Computed values

Compound	Space group	Method	Net magnetic moment [μB/atom]
orthorhombic CrP3	Pnma	r²SCAN	0.0
monoclinic ScIn3Cl6	P2_1/c	r²SCAN+rVV10	0.0